reaction Rh(acac)(cod)* → Rh(CH3C(O)CHC(CH2)O)(cod)* + H* on Rh(111) precovered with 1.3 acac per nm², 1.57 nm² cell, acac: acetylacetonate, cod: 1,5-cyclooctadiene by optB88-vdW//rev-vdW-DF2 (remark: the same calculation in rev-vdW-DF2 missed its lab check on clean surfaces' barriers; any barrier to entering the layer is left out) → transition-state energy relative to the gas-phase reactant -1.94 eV
reaction Ru(EtCp)(dmpd)* → Ru(cyclo[C(CHCH3)CHCHCHCH])(dmpd)* + H* on Ru(0001) precovered with 5.0 O per nm², 1.59 nm² cell, dmpd: 2,4-dimethylpentadienyl by RPBE//rev-vdW-DF2 (remark: the barrier may be too high, as the path starts above the reactants' lowest state; any barrier to entering the layer is left out) → transition-state energy relative to the gas-phase reactant 1.58 eV
decomposition of surface-bound MoOCl4 to surface-bound MoCl4 and O on Mo(321) with 10.8 coadsorbed H atoms per nm², simulation cell of 1.11 nm² in the surface plane by rev-vdW-DF2 (remark: this method missed its lab check on clean surfaces' barriers; the barrier may be too high, as the path starts above the reactants' lowest state; the layer rearranges into a higher form than its reference, and a lower one may exist; further bonds break past the saddle) → transition-state energy relative to the gas-phase reactant -4.83 eV
the reaction SiF3CH3* → SiF2CH3* + F* on Si-terminated tetragonal MoSi2(112) precovered with 14.5 F per nm², 1.24 nm² cell by optB88-vdW//rev-vdW-DF2 (remark: the same calculation in rev-vdW-DF2 missed its lab check on clean surfaces' barriers; the layer has a lower arrangement that the search missed; the surface itself rearranges; counts from the reactant's rearranged layer; the top may be too high, as its layer is in a higher form than the reactant's; may include a further rebuilding of the surface) → transition-state energy relative to the gas-phase reactant 1.89 eV, transition-state destabilization relative to the clean surface, both energies referenced to the gas (positive = less stable) 1.23 eV
decomposition of SiH3CH3* into CH3* + SiH3* on the Si-terminated (021) facet of TiSi2 in the C49 structure (cell axes a < c < b) by RPBE//rev-vdW-DF2 → transition-state energy relative to the gas-phase reactant 1.94 eV
AlH2F(a) → AlHF(a) + H(a) on IrAl(110)-Al/Ir by RPBE//rev-vdW-DF2 → transition-state energy relative to the gas-phase reactant -2.97 eV
*SiH3N(C(CH3)(NCH3))(CH3) → *Me-amd + *SiH3 over Ir(111), Me-amd: N,N'-dimethylacetamidinate by r²SCAN+rVV10//rev-vdW-DF2 (remark: the same calculation in rev-vdW-DF2 missed its lab check; it probably has a faster way to split; only an estimate, as no saddle converged; a reactant or product has no intact minimum) → transition-state energy relative to the gas-phase reactant -0.61 eV
reaction RuO4* → RuO3* + O* on Al-terminated RuAl(100) precovered with 6.5 CH3 per nm², simulation cell of 1.07 nm² in the surface plane by optB88-vdW//rev-vdW-DF2 (remark: the same calculation in rev-vdW-DF2 missed its lab check on clean surfaces' barriers; the barrier may be too high, as the path starts above the reactants' lowest state; the saddle has no imaginary mode on a rigid slab; the layer rearranges into a higher form than its reference, and a lower one may exist) → transition-state energy relative to the gas-phase reactant -5.43 eV, transition-state destabilization relative to the clean surface, both energies referenced to the gas (positive = less stable) 2.15 eV
elementary step *SiCl3N(C(CH3)(NCH(CH3)2))(CH(CH3)2) → *iPr-amd + *SiCl3 on CoSi(100) (Co/Si-terminated), iPr-amd: N,N'-diisopropylacetamidinate by RPBE//rev-vdW-DF2 (remark: only an estimate, as no saddle converged; further bonds break past the saddle) → transition-state energy relative to the gas-phase reactant 2.77 eV
Al(C2H5)3_ad → Al(C2H5)2_ad + C2H5_ad on CuAl2(001) (θ phase, Al-terminated, 4.1 preadsorbed C2H5/nm²), simulation cell of 1.46 nm² in the surface plane by RPBE//rev-vdW-DF2 (remark: the layer rearranges into a higher form than its reference, and a lower one may exist; getting through the layer probably has a higher barrier) → transition-state energy relative to the gas-phase reactant 2.05 eV
the reaction SiH3OCH(CH2N(CH3)2)(CH3)* → SiH2OCH(CH2N(CH3)2)(CH3)* + H* on Ni/Si-terminated NiSi(010) (axes b < a < c) by RPBE//rev-vdW-DF2 (remark: it probably has a faster way to split) → transition-state energy relative to the gas-phase reactant 0.36 eV
the reaction Al(Me-amd)(C2H5)2* → Al(Me-amd)(C2H5)* + C2H5* on Al/Ni-terminated NiAl(110), Me-amd: N,N'-dimethylacetamidinate by RPBE//rev-vdW-DF2 → transition-state energy relative to the gas-phase reactant 0.80 eV